According to RPBE, omega-phase Zr has a D(E) averaged from about 0.2 eV below to about 0.2 eV above EF of 0.956 states/eV per atom and an average Fermi velocity of 3.180 10⁵ m/s.
According to DFT (PBEsol), Al2 As2 Sc2 Ta1 V1 [Pm, No. 6] has a D(E) averaged from about 0.2 eV below to about 0.2 eV above EF of 0.368 states/eV per atom.
According to LAK, Co6 Nb1 Ti1 [P4/mmm, No. 123] (under biaxial strain of +1.5% in the (001) plane) has a D(E) averaged from about 0.2 eV below to about 0.2 eV above EF of 0.614 states/eV per atom.
According to DFT (PBEsol), ScTaIn2As2 [F222] (+0.75% biaxial strain in the (001) plane) has a D(E) averaged from about 0.2 eV below to about 0.2 eV above EF of 0.477 states/eV per atom, a strain energy of 1.207 meV atom⁻¹ and a mean in-plane stress σ∥ (positive = tensile) of 1.492 GPa.
At the PW91 level, O2 Se1 Sr1 V1 [P4/mmm, No. 123] shows a D(E) averaged from about 0.2 eV below to about 0.2 eV above EF of 0.460 states/eV per atom.
At the DFT (PBEsol) level, SrRuO3 [I4/mcm] (+0.8% biaxial strain in the (001) plane) shows a D(E) averaged from about 0.2 eV below to about 0.2 eV above EF of 0.566 states/eV per atom, a spin polarization ratio near the Fermi energy of -20.02 %, a maximum site-projected spin moment of 0.837 Bohr magnetons, a strain energy of 1.395 meV atom⁻¹ and a mean in-plane stress σ∥ (positive = tensile) of 2.398 GPa. In experiments on unstrained SrRuO3 (perovskite, Pnma), the ordered moment is 1.4 μB (for Ru, neutron diffraction).
According to DFT (PBEsol), Co1 Fe1 N2 [P-4m2, No. 115] has a D(E) averaged from about 0.2 eV below to about 0.2 eV above EF of 0.629 states/eV per atom and an average Fermi velocity of 3.373 10⁵ m/s.
According to DFT (PBEsol), cubic LaH2 has a D(E) averaged from about 0.2 eV below to about 0.2 eV above EF of 0.315 states/eV per atom, an average Fermi velocity of 5.115 10⁵ m/s, a G_VRH of 32.94 GPa, a Young's modulus E in the Hill approximation of 84.92 GPa, a C11 of 92.22 GPa and a C12 of 54.42 GPa.
At the rSCAN level, Ga-II [I-43d, No. 220] shows a D(E) averaged from about 0.2 eV below to about 0.2 eV above EF of 0.373 states/eV per atom.
At the DFT-LDA level, Al1 As2 In2 N1 [Imm2, No. 44] (applied [001]–[010] shear of +3.6%) shows a D(E) averaged from about 0.2 eV below to about 0.2 eV above EF of 0.090 states/eV per atom, a strain energy of 3.428 meV atom⁻¹ and a shear component of the stress tensor of 1.471 GPa.
According to AM05, Nb2 Ru5 Ti3 [P2/m, No. 10] has a D(E) averaged from about 0.2 eV below to about 0.2 eV above EF of 0.716 states/eV per atom.
At the DFT-LDA level, fcc Ni shows a D(E) averaged from about 0.2 eV below to about 0.2 eV above EF of 1.616 states/eV per atom, an average Fermi velocity of 2.914 10⁵ m/s, a spin polarization ratio near the Fermi energy of -78.54 %, a G_VRH of 113.9 GPa, a Young's modulus E in the Hill approximation of 297.3 GPa and a C11 of 348.1 GPa. In the lab, it shows a shear modulus of 76 GPa (electroformed), a Young's modulus of 210 GPa (approximate) and a C11 of 245 GPa (fcc).
According to DFT (PBE), Ge2 Pt3 Si2 Zr1 [Pm, No. 6] has a D(E) averaged from about 0.2 eV below to about 0.2 eV above EF of 0.513 states/eV per atom.
At the DFT (PBEsol) level, Ta6CN2 [P312] shows a D(E) averaged from about 0.2 eV below to about 0.2 eV above EF of 0.289 states/eV per atom.
According to r2SCAN meta-GGA, Hf1 Nb1 O4 [Cmmm, No. 65] has a D(E) averaged from about 0.2 eV below to about 0.2 eV above EF of 0.432 states/eV per atom.
According to revTPSS, Ga1 Ge2 Sc1 Te5 [P3m1, No. 156] has a D(E) averaged from about 0.2 eV below to about 0.2 eV above EF of 0.358 states/eV per atom.
At the PW91 level, Bi2 Cl1 I2 N1 [P-4m2, No. 115] shows a D(E) averaged from about 0.2 eV below to about 0.2 eV above EF of 0.297 states/eV per atom.
According to r2SCAN meta-GGA, gray antimony (Sb) (under biaxial strain of -1.5% in the (10-10) plane) (remark: doubtful: the k-mesh, or the interpolation on it, may be too coarse) has a D(E) averaged from about 0.2 eV below to about 0.2 eV above EF of 0.084 states/eV per atom.
At the revTPSS level, Fe5 Pt3 [Im-3m, No. 229] shows a D(E) averaged from about 0.2 eV below to about 0.2 eV above EF of 1.229 states/eV per atom, a spin polarization ratio near the Fermi energy of -76.83 % and a maximum site-projected spin moment of 2.996 Bohr magnetons.
According to WC, Cl6 K1 Na1 W1 [F-43m, No. 216] has a D(E) averaged from about 0.2 eV below to about 0.2 eV above EF of 0.994 states/eV per atom.
At the LAK level, Ge1 Si1 [P6_3/mmc, No. 194] shows a D(E) averaged from about 0.2 eV below to about 0.2 eV above EF of 0.332 states/eV per atom.
According to DFT (PBE), N1 Ti1 [Fm-3m, No. 225] (fixed HfN cell) has a D(E) averaged from about 0.2 eV below to about 0.2 eV above EF of 0.574 states/eV per atom, an average Fermi velocity of 5.546 10⁵ m/s, a G_VRH of 95.58 GPa, a Young's modulus E in the Hill approximation of 220.6 GPa, a C11 of 187.8 GPa and a C12 of 65.48 GPa. In experiments on unstrained N1 Ti1 (NaCl type, Fm-3m), the Young's modulus is 390 GPa. In experiments on unstrained N1 Ti1 (cubic, Fm-3m), the shear modulus is 192 GPa.
According to SCAN, Co1 Cu1 In2 [P-6m2, No. 187] (P = 12 GPa) has a D(E) averaged from about 0.2 eV below to about 0.2 eV above EF of 0.400 states/eV per atom, an average Fermi velocity of 4.715 10⁵ m/s, a spin polarization ratio near the Fermi energy of -16.49 % and a maximum site-projected spin moment of 1.278 Bohr magnetons.
According to r2SCAN meta-GGA, Ge5Si2C3 [R3m] has a D(E) averaged from about 0.2 eV below to about 0.2 eV above EF of 0.159 states/eV per atom.